An I interstitial defect (Iᵢ) in Ni₃Al in Pm3̄m (lowest-energy site, I referenced to HI with H₂ as by-product) was studied in RPBE on rescaled r2SCAN geometries (remark: not checked against measurements; run without spin, though r2SCAN would give the crystal moments; the lowest interstitial has a host atom off its site, which may take a high barrier to reach; in the undisturbed crystal it would dissolve less, bind to vacancies much more strongly and perhaps move faster; the small cell strains the interstitial, raising its energy), where its solution energy (without zero-point energy) equals 6.11 eV and its solution energy (with zero-point energy from r2SCAN) equals 6.14 eV.
interstitial Y in amorphous Ni₅₀Zr₅₀ (atom relaxed after insertion at the largest voids, unweighted mean over sites) was studied in DFT (r2SCAN) (remark: not checked against measurements; a learned potential made the glass), where its solution energy (against bulk Y) equals 0.75 eV and its solution energy at the easiest hop's saddle (against bulk Y) equals 2.15 eV.
Within DFT (r2SCAN), a Ta interstitial defect (Taᵢ) in ZrB₂ in P6/mmm (remark: not checked against measurements; may not be converged with the cell's size) is found to have a solution energy (against bulk Ta) of 13.09 eV.
Within RPBE on rescaled r2SCAN geometries, a B interstitial defect (Bᵢ) in AuAl₂ in Fm3̄m (lowest-energy site, B referenced to B₂H₆ with H₂ as by-product) (remark: not checked against measurements; the lowest interstitial has a host atom off its site, which may take a high barrier to reach) is found to have a solution energy (without zero-point energy) of 2.91 eV and a solution energy (with zero-point energy from r2SCAN) of 2.54 eV.
an extra Ir atom in amorphous Sc2O3 (charge +3, Fermi level at mid-gap, mean over cells' lowest sites) was studied in HSE06 on r2SCAN geometries (remark: not checked against measurements; a learned potential made the glass), where its solution energy (against a free Ir atom) equals -3.36 eV.
A C interstitial defect (Cᵢ) in RhSi in Pnma (stablest configuration, C reservoir: diamond) was studied in RPBE on rescaled r2SCAN geometries (remark: not checked against measurements), where its solution energy (without zero-point energy) equals 3.09 eV.
interstitial Co in amorphous SrTiO₃ (charge +3, Fermi level at the gap centre, ⟨lowest-energy site⟩ averaged over the simulation cells) was studied in r2SCAN+rVV10 on r2SCAN geometries (remark: not checked against measurements; a learned potential made the glass), where its solution energy (against bulk Co) equals 0.81 eV and its solution energy (against a free Co atom) equals -4.08 eV.
A Be dopant on a vanadium site (Be_V) in V₂AlC in P6₃/mmc was studied in DFT (r2SCAN) (remark: not checked against measurements), where its solution energy (against bulk Be and bulk V) equals 2.07 eV.
Within r2SCAN on r2SCAN+rVV10 geometries, one H2O molecule in La₂Si₂O₇ with an amorphous structure (at the minimum-energy site of one simulation cell, centre 1.77 Å from the closest atom of the guest-free glass, closest contact H···O = 1.46 Å) (remark: not checked against measurements; a learned potential made the glass; bonds of the glass change; for the intact gas, which may also react with the glass; the energy may include a settling of the glass; a lower site may be missing) is found to have a solution energy (from the free gas, negative if bound) of -0.67 eV.
Within PBEsol on r2SCAN geometries, interstitial Ca in amorphous La₂Si₂O₇ (charge +2, Fermi level at the gap centre, ⟨lowest-energy site⟩ averaged over the simulation cells) (remark: not checked against measurements; a learned potential made the glass) is found to have a solution energy (against bulk Ca) of -4.20 eV and a solution energy (against a free Ca atom) of -6.31 eV.
Within RPBE on rescaled r2SCAN geometries, the bound P–vacancy pair, with the vacancy on the Si site, in WSi₂ in I4/mmm (P adjacent to 5 W and 9 Si, including the cost of creating the vacancy, PH₃ as P source with H₂ as by-product, elemental reservoir for the removed Si) (remark: not checked against measurements; vacancy energies converge slowly with the cell's size in this crystal) is found to have a solution energy (without zero-point energy) of 0.62 eV and a solution energy (with zero-point energy from r2SCAN) of 0.45 eV.
Within RPBE on r2SCAN geometries, interstitial In in amorphous Ru₇₀Ta₃₀ (atom relaxed after insertion at the largest voids, unweighted mean over sites) (remark: not checked against measurements; a learned potential made the glass) is found to have a solution energy (against bulk In) of 0.72 eV.